Within rev-vdW-DF2, adjacent carbon substituents on two selenium sites of the same plane in free-standing monolayer 2H-WSe₂ (remark: a lower bound, as the guest's own compounds aren't counted; not checked against measurements) is found to have a charge-neutral formation energy, W-rich limit, C from graphite of 4.30 eV and a charge-neutral formation energy, Se-rich limit, C from graphite of 5.78 eV.